{"formula": "BeSe", "sg": "F-43m", "xc": "DFT-r2SCAN", "a-axis length [angstrom]": 5.167, "measured": "a = 5.14 Å (cF8)"}
{"formula": "bare Mo(110)", "case": "band of the antisymmetric deformation of CH3 bonded to Al and Mo (the lower in wavenumber of 2 such; one mode per cell) at the reacting site after the step AlMe3 → AlMe2* + Me*, 1.1 nm² cell", "xc": "rev-vdW-DF2", "remark": "not checked against measurements; the product may have lower forms", "IR intensity per cell with the field normal to the surface [km/mol]": 0.0}
{"formula": "the gas-phase dissociative ionization e⁻ + La(SiMe3)Cl2 → La(SiMe3)Cl⁺ (rearranged) + Cl + 2 e⁻", "xc": "PBE0-D3(BJ)//ωB97X-D3(BJ)", "remark": "not checked against measurements", "thermochemical threshold at 0 K [eV]": 10.53}
{"formula": "amorphous In-Zn oxide (In:Zn = 1:2)", "case": "Zn atom (bonded to 4 O; 2.01 Å from the defect) at an O vacancy (charge +2; the missing O was bonded to 4 Zn; nearest metals Zn at 2.0 Å, Zn at 2.1 Å, Zn at 2.3 Å, Zn at 2.5 Å and Zn at 3.5 Å)", "xc": "DFT-r2SCAN", "remark": "such values missed their lab check; a learned potential made the glass; includes a lasting rearrangement of the glass", "⁶⁷Zn C_Q [MHz]": 25.8, "electric field gradient asymmetry parameter": 0.39}
{"formula": "Al(CH3)3* → Al(CH3)2* + CH3* on I-precovered, Al-terminated Al3Ta(110) (5.7 I/nm²)", "case": "1.4 nm² cell", "xc": "harmonic transition-state theory on optB88-vdW//rev-vdW-DF2", "remark": "the same calculation in rev-vdW-DF2 missed its lab check on clean surfaces' barriers; an adsorbed state may be short-lived; the layer rearranges into a higher form than its reference, and a lower one may exist; only an estimate, as no saddle converged", "log₁₀(k_−1/s⁻¹), reverse step, per site with θ = 1 for each reacting adsorbate, T = 300 °C": 7.1}
{"formula": "amorphous Ga-Zn mixed oxide with a molar Ga-to-Zn ratio of 5:1", "case": "O atom (neighbours Ga at 1.86 Å (which has 4 O), Ga at 1.89 Å (4 O), Zn at 1.99 Å (4 O); 2.47 Å from the defect) at an O vacancy (charge +2; the missing O was bonded to 2 Ga and 1 Zn; nearest metals Zn at 2.1 Å, Ga at 2.4 Å, Ga at 2.6 Å, Ga at 2.9 Å and Ga at 3.2 Å)", "xc": "r²SCAN with a full core hole", "remark": "such values missed their lab check; a learned potential made the glass", "O K-edge absorption onset shift relative to the same atom without the defect [eV]": 0.06, "O K-edge NEXAFS centroid shift referenced to the same atom without the defect [eV]": -0.37}
{"formula": "the aqueous cleavage of the Al-O bond of AlF2(H2O)-OAl(OH)2(H2O) (a cluster model of Al2O3) by H3PO4", "case": "3 further explicit waters, etchant at 1 mol/L, a path on which the metal first binds the new group", "xc": "ωB97M-V/C-PCM//B3LYP-D4", "remark": "this method missed its lab check; the metal has fewer neighbors than in many solids, so may react far more easily than its film; the metal may hold too few waters; ωB97M-V's barriers on metals are below measured ones; forms with a further bridge, which can be much lower, were left out", "ΔG‡ at 25 °C (maximum rise in G from the reactants or any prior minimum) [kJ mol⁻¹]": 37.6, "log10(k_Eyring/s⁻¹) per bond at 25 °C with 1 mol/L etchant": 6.2}
{"formula": "amorphous SiO2 with 4.1 OH per nm²", "case": "band of the symmetric Si-C stretch of CH3 bonded to Si (mixed with the symmetric Si-O stretch of O bonded to two Si; motion of the slab's own bonds; one mode per cell) at the reacting site after the step O-H* + SiMe3(OEt) → O-SiMe3* + EtOH, 1.5 nm² cell", "xc": "r²SCAN+rVV10", "remark": "not checked against measurements; one small patch, and a learned potential made the glass; the product may have lower forms; less sure, as it couples to atoms that were held", "IR intensity per cell with the field normal to the surface [km/mol]": 7.6}
{"formula": "amorphous In-Ga mixed oxide with a molar In-to-Ga ratio of 1:2", "case": "O atom (bonded to 3 In and 1 Ga; 3.16 Å from the defect) at an O vacancy holding one H (charge +1; as H on metal; the missing O was bonded to 2 Ga; nearest metals Ga at 1.8 Å, Ga at 2.0 Å, Ga at 2.7 Å, In at 3.3 Å and In at 3.6 Å)", "xc": "DFT-r2SCAN", "remark": "such values missed their lab check; a learned potential made the glass", "¹⁷O NMR quadrupolar coupling parameter C_Q [MHz]": 1.42, "electric field gradient asymmetry parameter": 0.81}
{"formula": "zinc-blende SiGe", "sg": "F-43m, #216", "case": "Ag-for-Si substitution (Ag_Si), an ordered alloy, net spin 2 μB at charge +1 and 1 μB at charge 0", "xc": "DFT-r2SCAN", "remark": "the spin is unsure; this method missed its lab check", "donor level (+/0) above E_v [eV]": 0.05, "donor level (+/0) below E_c [eV]": 0.72}
{"formula": "Ti5Si3", "sg": "P63/mcm", "case": "F migration by the interstitial mechanism", "xc": "RPBE on rescaled r²SCAN geometries", "remark": "not checked against measurements", "activation barrier for 3D migration neglecting zero-point vibrational energy [eV]": 4.04, "migration energy E_m for three-dimensional diffusion including r2SCAN ZPE [eV]": 4.04}
{"formula": "Al3Li", "sg": "Pm-3m", "case": "interstitial C next to a vacancy of Al, in a hole beside the vacant site", "xc": "DFT-r2SCAN", "relaxation volume in a 216-site supercell [Å^3]": 0.1, "distance from the point-defect atom to the closest aluminum atom [angstrom]": 2.02, "C–vacancy-centre distance [angstrom]": 2.26, "Q_Bader(C), defect atom [e]": -3.43}
{"formula": "H interstitial in amorphous In-Si-O (In:Si = 14:1)", "case": "152-atom sample no. 3", "xc": "HSE06 (relaxed in HSE06)", "remark": "a learned potential made the glass; not checked against measurements; the RPA puts such levels lower in energy; the trap may ionise in a larger cell", "CTL (+1/-1) depth from the CBM, most stable site at each charge [eV]": -0.86}
{"formula": "Nb in place of one W atom in the top plane of the W(100) surface", "xc": "r²SCAN+rVV10 on rescaled rev-vdW-DF2 geometries", "remark": "the same calculation in rev-vdW-DF2 missed its lab check on pure metals", "E_sub (Nb replacing W, solid Nb and W as references) [eV]": -1.00, "energy of segregation from the corresponding site 4.6 Å deep to this site (negative if favorable) [eV]": -0.81}
{"formula": "zinc-blende GaP", "sg": "F-43m", "case": "As on Ga's site, net spin 0 μB at charge 0 and 1 μB at charge -1", "xc": "HISS", "remark": "such barriers missed their lab check, and real ones can be far lower", "classical electron capture barrier at charge 0 from the configuration coordinate diagram [eV]": 0.07}
{"formula": "amorphous indium gallium zinc oxide with an atomic ratio of In:Ga:Zn = 2:3:1", "case": "O atom (bonded to 1 In and 2 Ga at 1.85 to 2.13 Å), defect-free, quenched sample 8", "xc": "DFT-r2SCAN", "remark": "such values missed their lab check; a learned potential made the glass", "¹⁷O NMR quadrupolar coupling parameter C_Q [MHz]": 5.24, "electric field gradient asymmetry parameter": 0.78}
{"formula": "N vacancy near the interface of SiO2 on the polar faces of GaN", "case": "3.9 Å into the GaN from interface 1, the Ga face, (0001), of GaN against SiO2", "xc": "DFT-r2SCAN", "remark": "one site in one model; one charge is only metastable; the same calculation in HSE06 missed its lab check", "thermodynamic charge transition level ε(+3/+1) referenced to the GaN valence band maximum [eV]": -0.02, "thermodynamic charge transition level ε(+2/+1) referenced to the GaN valence band maximum [eV]": -0.04, "thermodynamic charge transition level ε(0/-1) referenced to the GaN valence band maximum [eV]": 2.37}
{"formula": "m-hafnium dioxide", "case": "C–La complex (C_O–La_Hf), on the O site with 3 Hf neighbours at a mean 2.08 Å, net spin 1 μB at charge +2 and 2 μB at charge +1, in a metastable form at charge +2", "xc": "DFT-HSE06", "remark": "it has rearranged away from the named sites; one charge is never the lowest (negative U); the host also self-traps holes; such values missed their lab check", "luminescence band width at 0 K for capture of a hole by the defect with charge +1 [eV]": 0.52}
{"formula": "unimolecular surface reaction Me-amd* → CH3NC(CH3)NCH2* + H* over Cu(111)", "case": "Me-amd: N,N'-dimethylacetamidinate", "xc": "rev-vdW-DF2", "remark": "this method missed its lab check", "forward activation barrier from the adsorbed reactant [eV]": 1.21}
{"formula": "one additional He atom incorporated in an amorphous Ta2N matrix", "case": "mean over cells", "xc": "DFT-r2SCAN", "remark": "not checked against measurements; a cell of the glass isn't fully settled; the settled glass's own saddles weren't calculated, which makes the barrier unsure; one hop may have a higher saddle; a learned potential made the glass", "zero-point correction to the activation energy of permeation (from He gas) [eV]": 0.09}
{"formula": "HfZrO4 (hafnium zirconate)", "sg": "Pc, #7", "case": "Au-for-Hf substitution (Au_Hf), net spin 1 μB at charge -2 and 0 μB at charge -3", "xc": "DD-r²SCAN", "remark": "it has rearranged away from the named sites", "triple acceptor level (2-/3-) above E_v [eV]": 3.74, "triple acceptor level (2-/3-) below E_c [eV]": 2.59}
{"formula": "amorphous-phase Ta2O5", "case": "one Kr atom, at one cell's bottleneck, in a ring of 6 Ta and 6 O atoms, centred 1.97 Å from the nearest atom of the undisturbed glass, closest contact Kr to O 2.75 Å", "xc": "rev-vdW-DF2 on r²SCAN+rVV10 geometries", "remark": "not checked against measurements; a learned potential made the glass; bonds of the glass change", "E_a for permeation (highest transition state on the easiest route through the glass vs. the free gas) [eV]": 2.20, "diffusion activation energy E_D (maximum along the most favourable pathway through the glass, measured from the most stable site) [eV]": 1.93}
{"formula": "Al-substituting Mn at the [001] symmetric tilt Σ5 (210) grain boundary in CsCl-type NiAl", "case": "one solute atom per 0.73 nm²", "xc": "DFT-r2SCAN", "remark": "not checked against measurements", "segregation energy at the most stable site, relative to a substitutional site in bulk NiAl (negative = favorable segregation) [eV]": -0.38}
{"formula": "fluorinated alpha-Al2O3(0001), 15.3 F/nm²", "case": "ligand transfer F* + Al(C2H5)3 → C2H5* + AlF(C2H5)2, which hands C2H5 to a top Al atom (originally bonded to 3 O and 3 F), 1.37 nm² cell", "xc": "r²SCAN+rVV10", "remark": "this method missed its lab check on barriers; a surface atom is also pulled from its site; the product has a lower form", "maximum energy climb along the path through desorption, from any state to a later one [eV]": 2.74}